Calculated properties

With optPBE-vdW, we obtain for a two-dimensional (2D) nanosheet of SrBiSe2F an electron affinity of 4.6 eV.
With DFT-PBEsol, we obtain for a neutral Ti vacancy (next to 2 Al and 10 Ti) in Ti7Al (Fm-3m) (32-atom cell) a density of states within about 0.4 eV of the Fermi level of 1.463 states/eV per atom.
Calculations on IrPdSi2 (Pmc21) with MACE-MPA-0 (machine-learned potential) yield a bulk modulus of 170 GPa.
Calculations on GeSbF5 (P1) with DD-RSH-CAM yield a theoretical widest gap near the Fermi level of 7.316 eV and a theoretical gap between filled and empty levels of 7.316 eV.
Calculations on the (11-20) surface plane of NbTi2SiC4 (P3m1) (8.1 Å film) with r2SCAN+SOC (remark: doubtful: it includes the strain energy of another functional's geometry) yield a surface energy of 2.0 J/m2.
With HSE06@PBE, we obtain for Ge substituting for Si (site 2 of 2) in Hf3Si3N8 (C2) (1 in 6) a theoretical widest gap near the Fermi level of 3.067 eV and a theoretical gap between filled and empty levels of 3.067 eV.
Calculations on the (100) surface plane of ordered AlAs0.2Sb0.8 (Imm2) (6.4 Å film) with HSE12s+SOC yield an electron affinity of 4.9 eV.
Calculations on Rb2K2HgP2 (rubidium potassium mercury phosphide) (R-3m) with hybrid DFT (HSE06) yield a theoretical widest gap near the Fermi level of 1.506 eV and a theoretical gap between filled and empty levels of 1.506 eV.
With AM05, we obtain for Ag2InGa2Sn3 (C222) a density of states within about 0.4 eV of the Fermi level of 0.397 states/eV per atom.
With hybrid DFT (HSE06), we obtain for the (001) surface plane of Na2Li2HfO4 (sodium lithium hafnium oxide) (C2/m) (6.1 Å film) a theoretical smallest direct gap of 4.319 eV.
With hybrid DFT (HSE06), we obtain for a neutral La-on-K antisite (site 2 of 2) in RbK2LaI6 (R3) (30-atom cell, from the pure elements) (remark: doubtful: it includes the strain energy of another functional's geometry) a formation energy of 1.6 eV.
With DFT (r2SCAN), we obtain for a film with its surfaces parallel to the (10-10) planes of Y3PtZn3Si2 (yttrium platinum zinc silicide) (about 12 Å thick (on the ordered crystal's own axes), with Lu for the outermost Y) a theoretical band gap of 0.0 eV.
With r2SCAN+D4, we obtain for a neutral Al-site vacancy (site 1 of 2) in ordered Ga0.75Al0.25As (R3m) (48-atom cell) a theoretical widest gap near the Fermi level of 0.697 eV and a theoretical gap between filled and empty levels of 0.000 eV. When Ga0.75Al0.25As (alloy, F-43m) is measured, the band gap is 1.81 eV (film, 300 K, direct, reflectivity).
With DFT (r2SCAN), we obtain for In2BiSbS4 (P2/m) a theoretical band gap of 0.0 eV.
With hybrid DFT (HSE06), we obtain for Co3AgCu2 (P3m1) a density of states within about 0.2 eV of the Fermi level of 0.346 states/eV per atom, a spin polarisation near the Fermi level of -39.35 % and a largest spin moment on one atom of 2.147 μB.
With DFT (LDA), we obtain for ordered Hf0.75Zr0.25S0.5Se1.5 (Pm) a mean electron effective mass of 0.44 m_e.
With PET-MAD-S 1.6 (machine-learned potential), we obtain for a neutral Cu-site vacancy in TaRhCuGa intermetallic (F-43m) (32-atom cell, from the pure elements) a formation energy of 0.1 eV.
Calculations on the (001) surface plane of LaCrF6 (lanthanum chromium fluoride) (Fm-3m) (8.4 Å film) with hybrid DFT (HSE06) yield a largest spin moment on one atom of 2.466 μB.
With DFT (r2SCAN), we obtain for Si replacing Al (site 2 of 2) in MgAl4O7 (magnesium aluminum oxide) (C2/c) (1 in 16) a lattice constant a of 12.40 Å, a lattice constant b of 8.712 Å, a lattice constant c of 5.254 Å, a mean distance from the doped site to its 4 nearest neighbours of 1.653 Å and a change in volume per atom of 0.670 %.
With r2SCAN+D3(BJ), we obtain for the (10-10) surface plane of Hf5In intermetallic (P-62m) (14.1 Å film) (remark: doubtful: it includes the strain energy of another functional's geometry) a surface energy of 2.5 J/m2.
Calculations on Sr2Pt3Sn intermetallic (R-3m) with DFT (LDA) yield a density of states within about 0.4 eV of the Fermi level of 0.457 states/eV per atom.
With HSE12s, we obtain for the (100) surface plane of ZnGeO3 (Pnma) (7.6 Å film) an ionization energy of 7.9 eV.
Calculations on Cu replacing Ni (site 1 of 3) in IrCo10Ni3 intermetallic (P3m1) (11.1% Cu) with DFT-PBEsol yield a density of states within about 0.4 eV of the Fermi level of 1.067 states/eV per atom, a spin polarisation near the Fermi level of -46.08 %, a net spin moment of the cell of 53.9 μB and a largest spin moment on one atom of 1.755 μB.
Calculations on Au substituting for Cu (next to 8 Cu) in β1-Cu3Al (Fm-3m) (1 in 24) with hybrid DFT (HSE06) yield a density of states within about 0.4 eV of the Fermi level of 0.228 states/eV per atom.